[r²SCAN+U] Cr2Mg3Si3O12 garnet: highest phonon frequency ω_max = 1045 cm-1, ⟨ω_ph⟩ = 460 cm-1, Debye temperature θ_D from the average phonon frequency = 882 K, largest gap in the phonon spectrum = 154 cm-1, zero-point energy (ZPE) = 85.5 meV atom⁻¹, specific heat at constant volume at 298 K = 0.741 J g⁻¹ K⁻¹
[DFT-r2SCAN] lutetium monosilicate in P21/c, No. 14: highest phonon frequency ω_max = 1058 cm-1, maximum ω_LO(Γ) = 1052 cm-1, ⟨ω_ph⟩ = 407 cm-1, Debye temperature θ_D from the average phonon frequency = 780 K, largest gap in the phonon spectrum = 208 cm-1, zero-point energy (ZPE) = 75.6 meV atom⁻¹
[DFT-r2SCAN] PdCu2O4 in P-1, No. 2 (remark: may be too low, without LO-TO splitting): highest phonon frequency ω_max = 617 cm-1
[DFT-r2SCAN] Mg3BO6H3 in P63/m, No. 176: highest phonon frequency ω_max = 3806 cm-1, maximum ω_LO(Γ) = 3806 cm-1, ⟨ω_ph⟩ = 739 cm-1, Debye temperature θ_D from the average phonon frequency = 1417 K, largest gap in the phonon spectrum = 2455 cm-1, zero-point energy (ZPE) = 137.4 meV atom⁻¹
[DFT-r2SCAN] MgLaB3O7 in Cmme, No. 67: highest phonon frequency ω_max = 1358 cm-1, maximum ω_LO(Γ) = 1357 cm-1, ⟨ω_ph⟩ = 573 cm-1, Debye temperature θ_D from the average phonon frequency = 1100 K, largest gap in the phonon spectrum = 0 cm-1, zero-point energy (ZPE) = 106.6 meV atom⁻¹
[DFT-r2SCAN] Ga2NiEr in Cmcm, No. 63: highest phonon frequency ω_max = 247 cm-1, ⟨ω_ph⟩ = 150 cm-1, Debye temperature θ_D from the average phonon frequency = 287 K, largest gap in the phonon spectrum = 0 cm-1, zero-point energy (ZPE) = 27.8 meV atom⁻¹, specific heat at constant volume at 298 K = 0.260 J g⁻¹ K⁻¹
[DFT-r2SCAN] CuZr4P in P4/mcc, No. 124: highest phonon frequency ω_max = 316 cm-1, ⟨ω_ph⟩ = 170 cm-1, Debye temperature θ_D from the average phonon frequency = 326 K, largest gap in the phonon spectrum = 23 cm-1, zero-point energy (ZPE) = 31.6 meV atom⁻¹, specific heat at constant volume at 298 K = 0.306 J g⁻¹ K⁻¹
[r²SCAN+rVV10] Ba3Se4I2 in C2/c, No. 15: highest phonon frequency ω_max = 262 cm-1, ⟨ω_ph⟩ = 98 cm-1, Debye temperature θ_D from the average phonon frequency = 188 K, largest gap in the phonon spectrum = 99 cm-1, zero-point energy (ZPE) = 18.3 meV atom⁻¹, specific heat at constant volume at 298 K = 0.223 J g⁻¹ K⁻¹
[r²SCAN+U] CoAgCa2F8 in Cmmm, No. 65 (remark: has imaginary modes; may be too low, without LO-TO splitting): highest phonon frequency ω_max = 497 cm-1
[r²SCAN+U] harmunite (monocalcium ferrite): highest phonon frequency ω_max = 651 cm-1, ⟨ω_ph⟩ = 343 cm-1, Debye temperature θ_D from the average phonon frequency = 658 K, largest gap in the phonon spectrum = 0 cm-1, zero-point energy (ZPE) = 63.8 meV atom⁻¹, specific heat at constant volume at 298 K = 0.637 J g⁻¹ K⁻¹
[DFT-r2SCAN] ordered In0.75Ga0.25N in Cm, No. 8: highest phonon frequency ω_max = 647 cm-1, maximum ω_LO(Γ) = 636 cm-1, ⟨ω_ph⟩ = 351 cm-1, Debye temperature θ_D from the average phonon frequency = 672 K, largest gap in the phonon spectrum = 165 cm-1, zero-point energy (ZPE) = 65.2 meV atom⁻¹
[DFT-r2SCAN] ordered Hf0.25Zr0.75O2 in P1, No. 1: highest phonon frequency ω_max = 791 cm-1, maximum ω_LO(Γ) = 791 cm-1, ⟨ω_ph⟩ = 372 cm-1, Debye temperature θ_D from the average phonon frequency = 713 K, largest gap in the phonon spectrum = 0 cm-1, zero-point energy (ZPE) = 69.1 meV atom⁻¹
[DFT-r2SCAN] silicon(IV) oxide in C2221, No. 20: highest phonon frequency ω_max = 1284 cm-1, maximum ω_LO(Γ) = 1284 cm-1
[r²SCAN+U] InCrO4 in Cmcm: highest phonon frequency ω_max = 949 cm-1, maximum ω_LO(Γ) = 947 cm-1, ⟨ω_ph⟩ = 382 cm-1, Debye temperature θ_D from the average phonon frequency = 733 K, largest gap in the phonon spectrum = 145 cm-1, zero-point energy (ZPE) = 71.1 meV atom⁻¹
[DFT-r2SCAN] spinel magnesium gallium oxide in Fd-3m, No. 227: highest phonon frequency ω_max = 723 cm-1, maximum ω_LO(Γ) = 709 cm-1, ⟨ω_ph⟩ = 392 cm-1, Debye temperature θ_D from the average phonon frequency = 752 K, largest gap in the phonon spectrum = 11 cm-1, zero-point energy (ZPE) = 72.9 meV atom⁻¹
[r²SCAN+rVV10] PrKSiSe4 in P21, No. 4: highest phonon frequency ω_max = 476 cm-1, maximum ω_LO(Γ) = 474 cm-1, ⟨ω_ph⟩ = 159 cm-1, Debye temperature θ_D from the average phonon frequency = 306 K, largest gap in the phonon spectrum = 171 cm-1, zero-point energy (ZPE) = 29.7 meV atom⁻¹
[DFT-r2SCAN] Al6Fe in Cmcm, No. 63: highest phonon frequency ω_max = 466 cm-1, ⟨ω_ph⟩ = 258 cm-1, Debye temperature θ_D from the average phonon frequency = 494 K, largest gap in the phonon spectrum = 0 cm-1, zero-point energy (ZPE) = 47.9 meV atom⁻¹, specific heat at constant volume at 298 K = 0.698 J g⁻¹ K⁻¹
[r²SCAN+rVV10] Ge5F12 in P21/c, No. 14: highest phonon frequency ω_max = 692 cm-1, maximum ω_LO(Γ) = 692 cm-1, ⟨ω_ph⟩ = 258 cm-1, Debye temperature θ_D from the average phonon frequency = 495 K, largest gap in the phonon spectrum = 46 cm-1, zero-point energy (ZPE) = 47.9 meV atom⁻¹
[r²SCAN+rVV10] CdHg2TeSe2 in Cmc21, No. 36 (remark: may be too low, without LO-TO splitting): highest phonon frequency ω_max = 189 cm-1
[DFT-r2SCAN] SiPN3 in Cc, No. 9: highest phonon frequency ω_max = 1487 cm-1, maximum ω_LO(Γ) = 1487 cm-1, ⟨ω_ph⟩ = 632 cm-1, Debye temperature θ_D from the average phonon frequency = 1213 K, largest gap in the phonon spectrum = 208 cm-1, zero-point energy (ZPE) = 117.6 meV atom⁻¹
[r²SCAN+rVV10] GaBe2CuTe4 in I-42m, No. 121: highest phonon frequency ω_max = 482 cm-1, maximum ω_LO(Γ) = 482 cm-1, ⟨ω_ph⟩ = 203 cm-1, Debye temperature θ_D from the average phonon frequency = 390 K, largest gap in the phonon spectrum = 143 cm-1, zero-point energy (ZPE) = 37.8 meV atom⁻¹
[r²SCAN+rVV10] AsSe2 in C2: highest phonon frequency ω_max = 282 cm-1, ⟨ω_ph⟩ = 141 cm-1, Debye temperature θ_D from the average phonon frequency = 271 K, largest gap in the phonon spectrum = 51 cm-1, zero-point energy (ZPE) = 26.2 meV atom⁻¹, specific heat at constant volume at 298 K = 0.306 J g⁻¹ K⁻¹
[r²SCAN+U] VTl3F6 in R-3m, No. 166: highest phonon frequency ω_max = 544 cm-1, maximum ω_LO(Γ) = 544 cm-1
[DFT-r2SCAN] BaSc2P4O14 in P-1, No. 2: highest phonon frequency ω_max = 1271 cm-1, maximum ω_LO(Γ) = 1271 cm-1, ⟨ω_ph⟩ = 499 cm-1, Debye temperature θ_D from the average phonon frequency = 958 K, largest gap in the phonon spectrum = 150 cm-1, zero-point energy (ZPE) = 92.8 meV atom⁻¹